Simulation summary

* fluorinated (-111) facet of m-HfO2 carrying 18.3 F per nm², one impact of a neutral 50 eV Ar atom, incident along the normal, aimed at a point 0.1 Å from the middle of the widest gap between the top atoms, on a line that passes 1.73 Å from F 1.0 Å above the top and 1.85 Å from F 0.3 Å above the top, slab at 0 K: r²SCAN (remark: not checked against measurements; a longer run might end differently; one trajectory, not a mean; too near zero to tell its sign) lasting change in total energy on going from the undisturbed target and free incident particle to the relaxed target plus any departed particles at rest 0.07 eV
* bare Si(100), with buckled dimers (p(2×2)), one impact of a neutral 75 eV Ar atom, incident along the normal, aimed at a point 0.1 Å from the highest Si atom, on a line that passes 0.10 Å from Si at the top and 1.82 Å from Si 1.4 Å below the top, slab at 0 K: RPBE on r²SCAN geometries (remark: not checked against measurements; one trajectory, not a mean) lasting change in total energy on going from the undisturbed target and free incident particle to the relaxed target plus any departed particles at rest 8.00 eV